Computed values

When a Ga atom (neighbours O at 1.87, 1.93, 1.98 and 2.10 Å; H at 1.54 Å; nearest metal Ga at 2.89 Å; 1.54 Å from the defect) at an O vacancy holding one H (charge -1; as H on metal; the missing O was bonded to 3 Ga; nearest metals Ga at 1.6 Å, Ga at 1.7 Å, Ga at 2.2 Å, Ga at 3.2 Å and Ga at 3.3 Å) in amorphous Ga-Zn oxide (Ga:Zn = 5:1) is calculated with r2SCAN (remark: such values missed their lab check; a learned potential made the glass; metals trap two of the electrons), the quadrupole interaction constant C_Q of the ⁷¹Ga nucleus is -26.3 MHz and the quadrupolar asymmetry is 0.30.
We ran HSE06 on r2SCAN geometries on a Ga atom (bonded to 5 O; 2.99 Å from the defect) at an O vacancy with two H 4.2 and 7.2 Å away (charge +2; as one H on metal and a hydroxyl; the missing O was bonded to 3 Ga; the metals nearest to the vacant site are Ga at 1.9 Å, Ga at 2.2 Å, Ga at 2.3 Å, Ga at 3.0 Å and Ga at 3.0 Å) in amorphous In-Ga oxide (In:Ga = 1:5) (remark: such values missed their lab check; a learned potential made the glass) and found that its quadrupole interaction constant C_Q of the ⁷¹Ga nucleus is -8.0 MHz.